Formula	Case	Theory	Remark	Result
6-atom Pd cluster adsorbed on Si(111) whose top Si atoms each carry one CH3	lowest-energy geometry found, no chemical reaction with the support	r2SCAN+rVV10	this method missed its lab check; may include a change of the surface itself; an atom lies within the surface; rests on an intact structure that is metastable against reacting with the surface; this method wrongly makes the bulk metal magnetic	excess energy per atom relative to the bulk metal 1.92 eV
a 4-atom Ti cluster on a free monolayer of MoS2, with one top S in 16 missing	lowest form found, unreacted with the surface	r2SCAN+rVV10	this method missed its lab check; rests on an intact structure that is metastable against reacting with the surface; the flat form isn't level	excess energy per atom relative to the bulk metal 0.98 eV; cohesive energy per atom of the adsorbed cluster, including its bonding to the surface, vs. free atoms (positive = bound) 3.90 eV
a 3-atom W cluster on chlorinated monoclinic HfO2(-111), with 2.3 terminal Cl and 6.9 bridging Cl per nm²	lowest form found, including any reaction with the surface	DFT (PBEsol)	the same calculation in r2SCAN+rVV10 missed its lab check; it reacts with the surface, and a lower structure may well be missing	excess energy per atom relative to the bulk metal 3.30 eV; cohesive energy per atom of the adsorbed cluster, including its bonding to the surface, vs. free atoms (positive = bound) 5.85 eV
a 2-atom Au cluster on TiN(111), with a full layer of O in the places of the next N	lowest form found, unreacted with the surface	RPBE	the same calculation in r2SCAN+rVV10 missed its lab check; an idealized termination	excess energy per atom relative to the bulk metal 1.29 eV; cohesive energy per atom of the adsorbed cluster, including its bonding to the surface, vs. free atoms (positive = bound) 1.17 eV
adsorbed Mo3 cluster on an α-cristobalite SiO2(101) slab with areal densities of 2.4 nm⁻² for OSi(CH3)3 and 2.4 nm⁻² for OH	lowest-energy geometry found, no chemical reaction with the support	rev-vdW-DF2	the same calculation in r2SCAN+rVV10 missed its lab check; may include a change of the surface itself; an atom lies within the surface; rests on an intact structure that is metastable against reacting with the surface; the program warned about an electronic state	excess energy per atom relative to the bulk metal 3.99 eV; cohesive energy per atom of the adsorbed cluster, including its bonding to the surface, vs. free atoms (positive = bound) 2.77 eV